{"formula": "N3H12Al2P3O12", "sg": "C2/c", "xc": "DFT-r2SCAN", "P 3p orbital occupancy per atom": 1.1, "occupied P 3p band centre relative to the VBM [eV]": -4.99, "O 2p orbital occupancy per atom": 5.1, "occupied O 2p band centre relative to the VBM [eV]": -2.66}
{"formula": "Pt2Rh3Fe2", "sg": "Cmmm", "xc": "DFT-r2SCAN", "calculated electronic band gap [eV]": 0.00}